crystal & symmetry & theory & isotropic aggregate V_S [km s⁻¹] & Θ_D (elastic) [K] \\
\hline
indium gallium aluminum oxide (InGaAl2O6) & No. 146 & MACE-MPA-0 (machine-learned potential) & 4.140 & 637.3 \\
Al3 B1 Ga1 In4 N12 Sc3 & No. 143 & PET-OMat-S (machine-learned potential) & 3.698 & 524.9 \\
yttrium aluminum gallium nitride (Y2Al3GaN6) & No. 1 & PET-OMat-S (machine-learned potential) & 4.104 & 582.5 \\
scandium indium oxide (ScInO3) & No. 161 & r2SCAN & 3.673 & 531.3 \\
aluminum gallium niobium nitride (Al2GaNb3N8) & No. 6 & SevenNet-l3i5 (machine-learned potential) & 2.935 & 407.7 \\
cobalt platinum nickel silicide (CoPtNi6Si8) & No. 6 & PET-OMat-S (machine-learned potential) & 3.132 & 450.4 \\
Ba4 Br1 Cl1 F4 I2 & No. 107 & PBEsol & 1.712 & 190.9 \\
Ge8 Li3 N12 Na1 & No. 8 & PET-OMat-S (machine-learned potential) & 4.223 & 612.3 \\
CdHg5S6 & P31m & PET-OMat-S+D3(BJ) (machine-learned potential) & 1.478 & 167.9 \\
magnesium cadmium zinc oxide (MgCdZn6O8) & No. 8 & SevenNet-l3i5 (machine-learned potential) & 2.595 & 371.1 \\
SnSi5 & Imm2 & PBEsol & 4.000 & 470.4 \\
intermetallic Fe3Ru & No. 221 & PET-OMat-S (machine-learned potential) & 3.287 & 478.0 \\
hafnium zirconium oxide (Hf3ZrO8) & No. 1 & MACE-MPA-0 (machine-learned potential) & 3.176 & 463.2 \\
Mg2CdAg3 & P-3m1 & PET-MAD-S 1.6 (machine-learned potential) & 1.889 & 239.8 \\
niobium vanadium boride (NbVB4) & No. 71 & PET-MAD-S 1.6 (machine-learned potential) & 5.826 & 930.6 \\
Ge3 Ni3 Pd1 Si1 & No. 6 & PET-OMat-S (machine-learned potential) & 2.539 & 351.6 \\